Computed values

## In-Ga-Zn oxide (amorphous, 1:2:1 metal atomic ratio), Ga atom (neighbours O at 1.83, 1.83 and 1.85 Å; H at 1.64 Å; nearest metal In at 3.09 Å; 1.64 Å from the defect) at an O vacancy holding one H (charge +1; as H on metal; the missing O was bonded to 1 In, 1 Ga and 1 Zn; nearest metals Ga at 1.7 Å, Zn at 1.9 Å, In at 2.9 Å, Zn at 3.5 Å and Ga at 3.5 Å)
HSE06 ΔSCF on r²SCAN geometries results
remark: not checked against measurements; a learned potential made the glass; includes a lasting rearrangement of the glass; without the cell's charged background, about 0.2 eV higher per unit of positive charge
core-level Ga 2p binding-energy shift (relative to its element's mean in the defect-free film): -0.02 eV

## rutile TiO2 (P42/mnm), Ag on Ti's site, net spin 0 μB at charge +1 and 1 μB at charge 0
r2SCAN meta-GGA results
remark: the same atoms are lower as another defect; depends on the cell's size; the host also self-traps holes; such energies were too low in their lab check
vertical photoionization energy (hole release from charge +1): 0.97 eV

## RhCl(CO)2 adsorbed on Rh(111)
optB88-vdW//rev-vdW-DF2 results
remark: the same calculation in rev-vdW-DF2 missed its lab check on binding energies
harmonic free energy of adsorption at 10 Pa (200 °C): -2.13 eV
harmonic free energy of adsorption at 10 Pa (300 °C): -1.84 eV
harmonic free energy of adsorption at 10 Pa (400 °C): -1.56 eV

## a-InGaZnO4 (low density, 5.24 g/cc), Zn atom (bonded to 3 O; to 4 O without the defect; 2.34 Å from the defect) at an O vacancy holding one H (charge +1; as H on metal; the missing O was bonded to 1 In, 1 Ga and 1 Zn; nearest metals Ga at 1.5 Å, Zn at 2.4 Å, In at 3.3 Å, Zn at 3.4 Å and Zn at 3.4 Å)
HSE06 on r²SCAN geometries results
remark: such values missed their lab check; a learned potential made the glass
quadrupole coupling C_Q of ⁶⁷Zn: 51.2 MHz

## a free-standing (001) film of 3 cation layers cut from polar orthorhombic (Pca21) HfO2, polar axis c, with 2 H2O taken up on each face and 1 × (H⁺ taken off on the positive face and H⁺ added on the negative face) per 26 Å² cell
r²SCAN+rVV10 results
remark: not checked against measurements
spacing between cation layers 1 and 2 (counted from the polarization's positive face): 2.522 Å
spacing between cation layers 2 and 3 (counted from the polarization's positive face): 2.500 Å

## LuNiBC (No. 129), relaxed using the r2SCAN functional
r²SCAN + Boltzmann transport with a constant mean free path results
remark: not checked against measurements
transverse orbital magnetoresistance Δρ/ρ (averaged over three axes, with field times mean free path at 100 T nm): 0.58 %
transverse orbital magnetoresistance Δρ/ρ (averaged over three axes, with field times mean free path at 1000 T nm): 19 %
longitudinal orbital magnetoresistance Δρ/ρ (averaged over three axes, with field times mean free path at 100 T nm): 0.16 %
longitudinal orbital magnetoresistance Δρ/ρ (averaged over three axes, with field times mean free path at 1000 T nm): 3.4 %

## Al segregated at the Σ5 (210)[001] symmetric tilt grain boundary in fcc Cu, area per solute atom of 0.86 nm²
RPBE results
remark: only its sign in r2SCAN was checked against measurements
Rice-Wang change in the work of separation per solute atom (negative if embrittling) (solute left where the cleavage finds it): 0.27 eV

## h-BN (No. 194), Ru_B defect
DD-RSH-CAM results
distance from the Ru atom to its nearest neighbour, N (charge +2): 1.81 Å
displacement of the Ru atom from the lattice site (charge +2): 1.04 Å
distance from the Ru atom to its nearest neighbour, N (charge +1): 1.84 Å
displacement of the Ru atom from the lattice site (charge +1): 1.10 Å
distance from the Ru atom to its nearest neighbour, N (charge 0): 1.89 Å
displacement of the Ru atom from the lattice site (charge 0): 1.15 Å

## amorphous Al2O3 surface with an OH density of 7.2 nm⁻², reaction O-[C3H9Si]* + MoO2Cl2 → O-MoOCl2(O[C3H9Si])* at a full inhibitor layer of (diethylamino)trimethylsilane (bound by SiMe3(NEt2) + H* → SiC3H9* + C4H11N; 2.7 per nm²), surface cell area 1.11 nm²
rev-vdW-DF2//r²SCAN+rVV10 results
remark: not checked against measurements; one patch of a glass that a learned potential made; the slab has a lower form
transition-state energy (relative to the separated reactants): 0.92 eV
activation barrier (from the adsorbed state): 1.30 eV
reaction energy (from the separated reactants to the adsorbed products): -0.34 eV

## α-cristobalite SiO2(101) surface with 4.9 single silanol groups per nm², surface O atom (bonded to Si, and to Hf of the adsorbate; 0.3 Å below the adsorbate-free surface's top heavy atom) beside the adsorbed product of the step O-Hf(OMe)3* + H2S → O-Hf(OMe)2(SH)* + MeOH (earlier: Hf(OMe)4 monomer binds at O-H and loses OMe as MeOH), surface coverage 0.61 nm⁻²
PBEsol ΔSCF on r²SCAN+rVV10 geometries results
remark: its lab check passed, but had no case like this; the product may have lower forms
core-level O 1s binding energy (from the vacuum level of the adsorbate-free surface, calibrated to one measured line): 536.84 eV
core-level O 1s binding-energy shift (relative to the substrate's own line): -1.10 eV

## wurtzite AlN with Sc on 33.3% of the cation sites, with the dopants confined to every second basal plane, stress-free, Al32Sc16N48 cell, uniform polarization reversal through the layered hexagonal structure
GGA-PBEsol results
remark: not checked against measurements
switching barrier: 73.0 meV per formula unit
energy of the reversed state relative to the start, with the dopants left in place: 0.0 meV per formula unit

## W(110) (clean surface), tetrakis(ethylmethylamido)hafnium adsorbed on a full inhibitor layer of 3-hexyne (bound by hexyne → C6H9* + ½ H2; 3.4 per nm²), less one molecule per cell,, surface cell area 1.48 nm²
optB88-vdW//r²SCAN+rVV10 results
remark: not checked against measurements
molecular adsorption energy (negative if bound): -1.23 eV

## aqueous-phase [TiO(CHO2)(OH)(H2O)3], distorted octahedral, singlet, ligand bound by 1 carboxyl O; ligand, in any protonation state: formate
ωB97M-V/SMD//B3LYP-D4 with no outer waters results
Wiberg bond order from Ti to the ligand's carboxyl O: 0.47
Wiberg bond order from Ti to oxo: 1.92
Wiberg bond order from Ti to hydroxide: 0.87
lowest Wiberg bond order from Ti to water: 0.13
highest Wiberg bond order from Ti to water: 0.31

## [InF2(H2O)4]+ (solvent: water), singlet with an octahedral ligand arrangement
B3LYP-D4/C-PCM with no outer waters results
remark: a structure keeps a stray imaginary mode
O-H bond length of the most positive H: 0.973 Å
zero-point energy: 266.6 kJ/mol
coordination number of In: 6

## interfacial Mg in the Cu(111)/Ta-TaN(0001) coincidence interface (Ta-terminated TaN, WC structure type), most stable interstitial site, one solute atom per 0.66 nm², matched at 4:3 surface cells, rotated by 30°, TaN strained by -0.6% and -0.6%
r2SCAN meta-GGA results
remark: not checked against measurements; an idealized interface, with no sites tried inside the TaN
segregation energy from a substitutional site in bulk Cu (negative if bound): 1.24 eV

## tetragonal (P42/nmc) Hf0.5Zr0.5O2 with La on 6.25% of the cation sites, Si on 3.12% of the cation sites and compensating vacancies on 1.56% of the O sites, stress-free, one quasi-random Zr15Hf14La2SiO63 cell
r2SCAN meta-GGA results
remark: not checked against measurements
shortest edge of the pseudocubic cell: 5.119 Å
middle edge of the pseudocubic cell: 5.120 Å
longest edge of the pseudocubic cell: 5.206 Å

## reaction Co(acac)2(g) + Al(C2H5)3(g) → CoAl(s) + 6 C2H4(g) + 4 CO(g) + 5/2 H2(g), acac: acetylacetonate
ωB97M(2) with measured sublimation enthalpies and rev-vdW-DF2's formation energy of the solid results
remark: the same calculation in ωB97M-V missed its lab check
reaction enthalpy at 298 K: 6.42 eV

## bare InP(110) surface, O atom (bonded to P and In of the surface; one of 2 alike) of reacted O3 (split into 3 × O (on In and P)), surface coverage 0.68 nm⁻²
PBEsol ΔSCF on r²SCAN+rVV10 geometries results
remark: its lab check passed, but had no case like this; other products may be lower
core-level O 1s binding energy (from the vacuum level of the adsorbate-free surface, calibrated to one measured line): 535.60 eV

## bare TiN(100), MoO2Cl2 adsorbed on a full inhibitor layer of butylamine (bound by BuNH2 → C4H10N* + ½ H2; 5.6 per nm²), 1.78 nm² cell
transition-state theory on rev-vdW-DF2//r²SCAN+rVV10 results
remark: not checked against measurements; it binds more strongly between the inhibitors; with estimated vibrations
log10 of the rate constant of molecular desorption in s⁻¹ (250 °C): 12.5

## aqueous cleavage of the In-O bond of In(OH)2(H2O)-OZn(OH)(H2O)2 (a cluster model of an oxide of In, Ga, Zn or Sn, such as IGZO or ITO) by HCl, 3 additional explicit water molecules, 1 M preassociated etchant, incoming ligand binds to the metal first
ωB97M-V/C-PCM//B3LYP-D4 results
remark: this method missed its lab check; includes the metal's uptake of water; the metal may hold too few waters; forms with a further bridge, which can be much lower, were left out
Gibbs energy of the reactant complex relative to the separated reactants (25 °C): -79.0 kJ/mol
Gibbs energy of the first transition state relative to the separated reactants (In-Cl forms, 25 °C): -59.6 kJ/mol
Gibbs energy of the first intermediate relative to the separated reactants (with the bond whole and a new group other than water on the metal, 25 °C): -96.1 kJ/mol
Gibbs energy of the second transition state relative to the separated reactants (H transfer, 25 °C): -71.7 kJ/mol
Gibbs energy of the second intermediate relative to the separated reactants (with the bond whole and a new group other than water on the metal, 25 °C): -69.5 kJ/mol
Gibbs energy of the third transition state relative to the separated reactants (In-O breaks, 25 °C): -60.5 kJ/mol

## substitutional C on the N site at the 180° domain wall lying in the (21-30) plane of wurtzite AlN, IDB* structure, kink-kink separation 2.5 cells, kink-mediated wall motion using the existing kinks, defect charge state q = -1, areal density 1/(82 Å²) on the wall
r²SCAN+rVV10 results
remark: not checked against measurements; uncorrected for its images' field, which can attract the wall
barrier for the wall to step through the defect (easier direction): 0.876 eV
barrier for the wall to step through the defect (harder direction): 0.876 eV
highest overall climb for the wall to pass the defect (easier direction): 1.094 eV
highest overall climb for the wall to pass the defect (harder direction): 1.108 eV

## gas-phase reaction Al(CH3CH(CH3)O)(C2H5)2 → Al(CH3CH(CH3)O)(C2H5) + C2H5
ωB97M-V//PBE0-D3(BJ) results
remark: not checked against measurements
reaction enthalpy at 298 K: 327.9 kJ/mol

## gas-phase negative ion formation via e⁻ + FeO(OH)2 → Fe(OH)2 + O⁻
CCSD(T)//ωB97X-D3(BJ) results
remark: not checked against measurements; some of this molecule's thresholds have a large triples correction
thermochemical threshold energy at 0 K: 1.63 eV

## WSi2 (No. 139), vacancy-mediated platinum diffusion, replacing silicon, with a silicon-site vacancy as its partner
RPBE on r²SCAN geometries results
remark: not checked against measurements; may not be converged with the cell's size
solute-vacancy binding energy (positive if they attract): -0.08 eV